Relaxed structures from a DFT study of interstitial Ni at the P core of the 30° Shockley partial in InP (F-43m)

They can include metastable forms and reference structures, such as a clean host or a free molecule. Learned potentials proposed many of the starting structures, and made any amorphous part.

The defect in the dipole's cell (In288NiP288, charge +2), relaxed in r2SCAN:
577
Lattice="22.3452 -20.4671 0.9988 21.172 20.4671 -0.9253 0 0 16.707" pbc="T T T"
P 13.01 9.788 -0.402
P 27.512 9.781 -0.255
In 15.438 10.627 -0.279
In 29.906 10.65 -0.343
P 15.465 13.192 -0.261
P 17.889 6.379 -0.226
P 25.14 6.374 -0.189
In 20.308 7.221 -0.189
In 27.539 7.23 -0.248
P 20.282 9.776 -0.209
In 22.695 10.624 -0.204
P 22.698 13.18 -0.169
In 17.892 14.036 -0.182
In 25.104 14.034 -0.203
P 22.81 2.963 -0.1
In 25.207 3.822 -0.123
P 17.961 16.597 -0.096
P 25.13 16.587 -0.122
In 20.388 17.465 -0.07
In 15.861 0.427 0.049
In 22.944 0.412 0.037
P 13.526 -0.502 0.145
In 20.705 -2.988 0.175
In 13.554 -3.05 0.3
In 27.993 -2.996 0.252
P 30.525 -7.239 0.398
P 32.969 -3.759 0.387
In 11.172 -6.548 0.482
In 32.944 -6.351 0.492
P 11.218 -4.032 0.503
P 8.736 -7.278 0.617
In 6.348 -3.004 0.733
In 35.412 -2.972 0.829
P 6.381 -0.441 0.893
In 4.048 0.469 0.985
P 42.938 -0.442 1.079
In 40.548 0.427 1.135
P 35.644 -0.419 1.231
P 4.438 2.997 1.22
In 6.926 3.772 1.252
P 6.932 6.346 1.404
In 35.96 3.921 1.499
P 35.976 6.458 1.547
In 9.348 7.206 1.636
P 9.947 -0.631 1.697
P 33.547 3.153 1.717
In 31.14 7.296 1.704
P 31.132 9.836 1.728
In 11.795 10.655 1.67
P 11.958 2.938 1.793
P 14.256 6.385 1.772
P 28.76 6.395 1.834
P 16.656 9.789 1.822
In 26.307 10.628 1.841
In 14.357 3.83 1.882
In 28.803 3.844 1.902
P 21.522 6.373 1.908
In 16.677 7.23 1.856
In 23.931 7.223 1.9
P 23.902 9.777 1.883
In 19.077 10.63 1.878
P 19.092 13.19 1.91
P 26.303 13.18 1.873
In 21.508 14.041 1.928
P 19.181 2.972 1.958
P 26.421 2.967 1.97
In 21.592 3.819 1.976
P 21.564 16.599 2.015
In 23.977 17.466 1.99
P 31.309 -0.456 2.078
P 24.181 -0.447 2.125
In 12.23 0.408 2.136
In 19.356 0.424 2.144
In 26.57 0.417 2.097
In 33.544 0.675 2.139
In 21.946 -16.621 2.232
P 16.958 -0.433 2.195
P 19.531 -17.485 2.277
P 22.007 -14.064 2.324
In 24.426 -13.216 2.33
In 21.997 -6.395 2.34
P 21.932 -3.841 2.268
In 17.107 -2.985 2.303
In 24.342 -2.999 2.279
In 17.214 -13.18 2.386
P 24.446 -10.656 2.367
P 17.205 -10.632 2.42
In 19.616 -9.791 2.37
In 26.867 -9.818 2.415
P 26.858 -7.255 2.388
P 19.586 -7.238 2.356
In 14.755 -6.407 2.447
P 14.715 -3.854 2.414
P 29.236 -3.843 2.371
In 31.659 -2.992 2.426
In 29.277 -6.409 2.467
In 9.954 -3.097 2.498
P 31.724 -10.687 2.568
In 12.374 -9.807 2.56
P 12.355 -7.261 2.603
P 34.162 -7.232 2.606
In 7.53 -6.438 2.716
In 36.598 -6.419 2.819
P 7.553 -3.89 2.774
In 7.822 0.427 2.835
P 36.658 -3.851 2.9
In 39.107 -3.02 2.999
P 2.957 -0.441 3.089
In 0.572 0.434 3.141
P 39.359 -0.465 3.214
In 36.999 0.415 3.291
P 8.153 2.928 3.376
P 37.114 2.979 3.549
P 10.586 6.308 3.735
In 34.778 7.285 3.654
In 10.604 3.724 3.785
In 32.341 4.007 3.812
P 32.348 6.522 3.796
In 13.004 7.206 3.84
P 13.007 9.781 3.777
In 29.924 10.658 3.831
In 27.549 7.242 3.926
P 27.524 9.793 3.92
In 15.432 10.628 3.901
P 15.456 13.196 3.92
P 15.556 2.966 4.001
P 30.017 2.984 3.983
In 17.974 3.817 4.043
P 17.893 6.374 3.956
P 25.15 6.378 3.986
In 20.309 7.222 3.992
P 20.287 9.78 3.968
In 22.7 10.632 3.974
P 22.713 13.191 4.007
In 17.883 14.033 4.001
In 25.122 14.049 3.974
P 22.816 2.967 4.074
In 25.211 3.825 4.052
P 17.943 16.594 4.094
P 25.185 16.61 4.053
In 20.368 17.458 4.112
P 27.736 -0.46 4.221
P 20.594 -0.44 4.218
In 15.669 0.418 4.243
In 22.985 0.417 4.207
In 30.095 0.423 4.162
P 23.139 -17.478 4.315
In 25.57 -16.619 4.313
In 18.344 -16.614 4.377
P 25.63 -14.063 4.421
In 20.807 -13.205 4.418
P 23.21 -7.247 4.435
In 18.382 -6.396 4.448
P 25.567 -3.853 4.386
P 18.324 -3.843 4.383
In 20.724 -2.992 4.352
In 27.981 -3.007 4.433
P 13.229 -0.436 4.361
P 18.394 -14.058 4.461
In 28.06 -13.235 4.481
P 28.091 -10.667 4.51
P 20.815 -10.648 4.456
In 16.006 -9.795 4.521
In 23.231 -9.804 4.451
P 15.979 -7.248 4.517
In 25.627 -6.411 4.465
In 13.478 -2.986 4.476
P 13.602 -10.646 4.615
In 30.512 -9.809 4.634
P 30.526 -7.233 4.575
P 32.981 -3.76 4.563
In 11.115 -6.359 4.671
In 32.948 -6.353 4.669
P 11.062 -3.773 4.696
P 8.734 -7.26 4.793
In 6.429 -3.005 4.902
In 35.441 -3.008 4.99
P 6.711 -0.445 5.004
In 4.274 0.426 5.129
P 42.871 -0.448 5.274
In 40.493 0.432 5.344
In 33.547 0.669 5.323
P 35.783 -0.467 5.382
P 4.444 2.98 5.396
In 6.884 3.816 5.446
P 6.931 6.377 5.577
In 35.974 3.92 5.651
P 35.979 6.457 5.729
In 9.361 7.201 5.788
In 11.793 10.658 5.845
P 11.852 2.883 5.948
P 33.568 3.131 5.856
In 31.136 7.301 5.907
P 31.131 9.838 5.912
In 14.282 3.792 6.048
P 14.232 6.356 5.951
P 28.756 6.397 6.012
In 16.659 7.212 6.03
P 16.649 9.774 5.996
In 26.307 10.623 6.016
P 19.202 2.972 6.143
P 26.416 2.967 6.149
In 28.796 3.847 6.057
P 21.528 6.374 6.084
In 23.935 7.222 6.073
P 23.902 9.776 6.059
In 19.071 10.621 6.054
P 19.093 13.182 6.083
P 26.298 13.174 6.054
In 21.509 14.039 6.1
In 23.981 17.473 6.149
P 31.437 -0.41 6.228
In 21.608 3.821 6.157
P 21.57 16.598 6.181
P 16.978 -0.441 6.287
P 24.169 -0.449 6.32
In 19.371 0.422 6.277
In 26.553 0.417 6.304
In 21.936 -16.615 6.409
P 19.52 -17.481 6.456
P 22.003 -14.06 6.5
In 24.42 -13.205 6.507
P 24.446 -10.647 6.542
P 19.586 -7.239 6.54
In 21.997 -6.398 6.521
P 14.713 -3.857 6.534
P 21.932 -3.843 6.453
P 29.253 -3.826 6.544
In 17.106 -2.992 6.458
In 24.341 -3.001 6.461
In 17.217 -13.181 6.563
P 17.206 -10.633 6.604
In 19.617 -9.792 6.551
In 26.869 -9.812 6.589
P 26.864 -7.248 6.563
In 14.76 -6.41 6.602
In 29.283 -6.395 6.642
In 31.675 -2.956 6.591
In 12.109 0.393 6.557
P 31.726 -10.69 6.738
In 12.376 -9.818 6.698
P 12.362 -7.274 6.698
P 34.161 -7.23 6.785
In 7.527 -6.453 6.902
In 9.927 -3.104 6.919
In 36.594 -6.413 7.005
P 7.528 -3.908 6.992
P 36.643 -3.843 7.099
In 39.088 -3.003 7.185
P 2.99 -0.432 7.181
In 7.676 0.444 7.225
In 0.599 0.434 7.263
P 39.276 -0.443 7.419
In 36.901 0.477 7.527
P 8.088 2.964 7.563
P 9.931 -0.63 7.735
P 37.099 3.018 7.736
In 34.767 7.298 7.832
P 10.572 6.32 7.906
In 10.557 3.74 7.952
In 32.35 3.913 7.969
P 32.361 6.457 7.967
In 12.994 7.207 8.015
P 13.005 9.782 7.951
In 29.907 10.643 8.011
P 17.895 6.385 8.131
In 27.54 7.228 8.107
P 20.284 9.779 8.146
P 27.512 9.778 8.098
In 15.433 10.623 8.075
P 15.464 13.19 8.093
P 15.561 2.972 8.156
P 29.999 3.003 8.154
In 17.972 3.833 8.209
In 25.209 3.822 8.234
P 25.141 6.373 8.166
In 20.313 7.224 8.166
In 22.696 10.626 8.151
P 22.698 13.181 8.185
In 17.89 14.035 8.172
In 25.104 14.032 8.151
P 25.129 16.587 8.231
In 30.184 0.467 8.288
P 22.812 2.963 8.259
P 17.959 16.597 8.258
In 20.386 17.464 8.283
P 20.55 -0.438 8.398
P 27.807 -0.443 8.384
In 15.864 0.439 8.389
In 22.949 0.411 8.39
P 23.136 -17.479 8.485
In 25.56 -16.618 8.481
In 20.708 -2.989 8.528
P 13.526 -0.482 8.49
In 18.345 -16.61 8.56
P 18.396 -14.056 8.64
P 25.629 -14.061 8.589
In 20.809 -13.205 8.598
P 20.821 -10.649 8.634
In 23.236 -9.803 8.631
P 23.218 -7.245 8.613
In 18.369 -6.393 8.626
In 25.635 -6.406 8.641
P 18.303 -3.838 8.559
P 25.58 -3.846 8.562
In 13.55 -3.036 8.646
In 27.993 -2.995 8.606
In 28.056 -13.226 8.658
P 28.088 -10.66 8.688
In 15.99 -9.791 8.697
P 15.959 -7.239 8.695
P 30.524 -7.233 8.75
P 32.969 -3.757 8.74
P 13.576 -10.62 8.797
In 30.511 -9.809 8.804
In 11.178 -6.565 8.837
In 32.944 -6.349 8.846
P 11.228 -4.051 8.851
P 8.74 -7.287 8.969
In 6.347 -3.011 9.085
In 35.413 -2.972 9.182
P 6.388 -0.449 9.219
In 4.055 0.464 9.335
P 42.932 -0.442 9.431
In 40.544 0.427 9.489
P 35.644 -0.418 9.585
P 4.399 2.999 9.582
In 6.848 3.831 9.635
P 6.914 6.388 9.763
In 35.961 3.921 9.853
P 35.976 6.458 9.902
P 9.975 -0.639 9.979
In 9.347 7.213 9.957
In 11.793 10.655 10.021
P 11.885 2.931 10.082
P 33.547 3.153 10.071
P 14.242 6.378 10.122
In 31.141 7.297 10.059
P 31.132 9.836 10.084
In 14.299 3.821 10.206
P 28.761 6.395 10.189
In 16.665 7.223 10.207
P 16.651 9.783 10.175
P 23.902 9.777 10.237
In 19.072 10.626 10.231
In 26.308 10.627 10.194
P 26.305 13.18 10.225
P 19.182 2.972 10.322
P 26.423 2.967 10.326
In 21.592 3.82 10.336
In 28.804 3.844 10.257
P 21.523 6.373 10.264
In 23.931 7.223 10.254
P 19.089 13.186 10.264
In 21.505 14.038 10.281
In 23.973 17.463 10.342
P 31.309 -0.456 10.432
P 21.56 16.597 10.368
P 16.972 -0.436 10.527
P 24.182 -0.448 10.479
In 12.239 0.421 10.481
In 19.366 0.424 10.491
In 26.571 0.416 10.452
In 33.544 0.675 10.493
P 19.529 -17.484 10.631
In 21.943 -16.62 10.587
P 21.933 -3.842 10.621
In 24.343 -3 10.633
P 22.006 -14.064 10.678
In 17.215 -13.18 10.74
In 24.425 -13.215 10.686
P 24.446 -10.656 10.722
In 19.617 -9.792 10.723
P 26.858 -7.253 10.743
P 19.587 -7.239 10.71
In 21.999 -6.396 10.693
P 29.237 -3.842 10.725
In 17.112 -2.988 10.652
P 17.206 -10.633 10.773
In 26.867 -9.816 10.77
In 14.756 -6.409 10.796
In 29.277 -6.409 10.821
P 14.719 -3.856 10.753
In 9.964 -3.1 10.832
In 31.659 -2.992 10.779
P 31.721 -10.681 10.913
In 12.374 -9.807 10.918
P 12.356 -7.26 10.965
P 34.162 -7.231 10.959
In 7.534 -6.442 11.064
P 7.563 -3.895 11.119
In 7.825 0.429 11.144
In 36.597 -6.42 11.173
P 36.657 -3.852 11.253
In 39.107 -3.021 11.353
P 2.949 -0.444 11.432
In 0.566 0.433 11.491
P 39.358 -0.466 11.568
In 36.999 0.415 11.646
P 8.123 2.929 11.694
P 37.114 2.979 11.903
In 34.778 7.286 12.009
In 10.561 3.754 12.089
P 10.571 6.331 12.064
P 13.005 9.778 12.13
In 32.342 4.007 12.166
P 32.349 6.523 12.151
In 12.995 7.202 12.192
In 29.925 10.664 12.187
P 15.512 2.962 12.337
P 30.018 2.984 12.337
P 17.882 6.369 12.308
P 25.151 6.379 12.34
In 20.301 7.217 12.345
In 27.549 7.245 12.281
P 20.282 9.775 12.322
P 27.525 9.797 12.274
In 15.429 10.625 12.255
In 22.695 10.627 12.328
P 15.455 13.193 12.274
In 25.118 14.043 12.327
P 22.817 2.966 12.43
In 17.941 3.813 12.392
In 25.212 3.825 12.407
P 22.709 13.186 12.36
In 17.882 14.031 12.355
P 17.942 16.592 12.448
P 25.179 16.601 12.404
In 30.095 0.423 12.516
In 20.366 17.456 12.466
P 27.736 -0.46 12.576
P 20.593 -0.44 12.572
In 15.703 0.42 12.575
In 22.985 0.416 12.562
P 23.129 -17.479 12.674
In 18.345 -16.614 12.732
In 25.556 -16.619 12.684
P 25.567 -3.853 12.741
P 18.324 -3.843 12.736
In 20.725 -2.992 12.705
P 13.278 -0.453 12.666
P 18.395 -14.058 12.816
P 25.626 -14.062 12.779
In 20.808 -13.205 12.774
P 20.816 -10.648 12.811
In 23.232 -9.804 12.807
P 23.21 -7.246 12.79
In 18.382 -6.396 12.801
In 25.628 -6.411 12.82
In 13.489 -3.005 12.821
In 27.981 -3.008 12.788
In 28.053 -13.224 12.851
P 28.089 -10.659 12.87
In 16.007 -9.794 12.873
P 15.979 -7.247 12.869
P 30.527 -7.235 12.929
P 32.981 -3.76 12.917
P 13.603 -10.645 12.972
In 30.514 -9.813 12.987
In 32.947 -6.353 13.022
In 11.111 -6.343 13.028
P 11.06 -3.747 13.048
P 8.734 -7.252 13.149
In 6.423 -3.024 13.243
In 35.441 -3.008 13.344
P 6.689 -0.469 13.302
In 4.261 0.424 13.468
P 42.873 -0.45 13.628
P 35.784 -0.468 13.736
In 40.494 0.431 13.699
In 33.547 0.668 13.677
P 4.454 2.974 13.752
In 6.91 3.786 13.804
P 6.928 6.356 13.933
In 35.974 3.92 14.005
P 35.98 6.456 14.083
In 9.35 7.195 14.127
P 33.569 3.131 14.21
In 11.793 10.656 14.197
P 11.713 2.88 14.272
P 14.209 6.318 14.301
In 31.136 7.304 14.26
P 16.641 9.759 14.349
P 31.131 9.842 14.267
In 14.211 3.736 14.398
In 28.797 3.848 14.41
P 21.526 6.373 14.436
P 28.757 6.399 14.365
In 16.638 7.191 14.382
In 23.933 7.224 14.426
P 23.904 9.778 14.412
In 19.063 10.612 14.407
In 26.309 10.629 14.37
P 19.09 13.175 14.437
P 26.304 13.182 14.408
P 19.189 2.97 14.487
P 26.418 2.967 14.502
In 21.598 3.82 14.506
In 21.506 14.035 14.454
P 21.569 16.595 14.535
In 23.982 17.47 14.503
P 16.975 -0.439 14.643
P 31.437 -0.41 14.582
In 19.368 0.421 14.632
P 24.167 -0.449 14.676
In 26.552 0.417 14.658
P 19.518 -17.482 14.812
In 21.935 -16.616 14.77
P 21.93 -3.842 14.808
In 17.106 -2.991 14.81
In 24.34 -3.001 14.815
In 12.213 0.339 14.845
P 22.003 -14.06 14.857
In 17.217 -13.18 14.917
In 24.42 -13.205 14.866
P 24.446 -10.647 14.898
In 19.617 -9.791 14.905
P 19.585 -7.237 14.895
P 26.864 -7.247 14.92
In 21.996 -6.397 14.875
P 14.714 -3.86 14.889
P 29.253 -3.829 14.899
In 31.674 -2.957 14.945
P 17.206 -10.632 14.958
In 26.869 -9.811 14.951
In 14.761 -6.412 14.955
In 29.285 -6.398 14.998
P 31.726 -10.694 15.094
In 12.374 -9.81 15.052
P 12.358 -7.265 15.052
P 34.16 -7.231 15.138
In 7.532 -6.432 15.257
P 7.543 -3.881 15.343
In 9.942 -3.043 15.279
In 36.593 -6.414 15.358
Ni 10.036 1.511 15.406
P 36.643 -3.844 15.453
In 39.089 -3.004 15.539
P 2.995 -0.435 15.533
In 7.597 0.359 15.543
In 0.604 0.433 15.616
P 39.278 -0.444 15.774
In 36.903 0.476 15.882
P 8.189 2.897 15.865
P 37.099 3.017 16.09
P 9.914 -0.578 16.166
In 34.767 7.299 16.184
In 32.35 3.914 16.321
P 10.578 6.367 16.271
P 32.361 6.458 16.32
In 10.681 3.838 16.417
In 13.016 7.218 16.369
P 15.542 2.959 16.503
P 29.999 3.003 16.507
In 30.184 0.467 16.641
In 17.958 3.827 16.552
P 27.807 -0.444 16.737
P 23.145 -17.48 16.84
In 25.574 -16.623 16.838
P 20.543 -0.436 16.756
In 18.344 -16.61 16.915
P 25.634 -14.065 16.944
P 18.299 -3.834 16.915
P 25.579 -3.845 16.916
P 18.395 -14.056 16.994
In 20.808 -13.204 16.953
In 28.066 -13.24 17.018
P 28.091 -10.671 17.045
P 20.82 -10.648 16.988
In 23.235 -9.802 16.986
P 23.217 -7.244 16.966
In 18.367 -6.39 16.98
In 25.634 -6.405 16.996
P 13.576 -10.619 17.147
In 15.99 -9.789 17.051
P 15.958 -7.236 17.051
In 30.513 -9.817 17.162
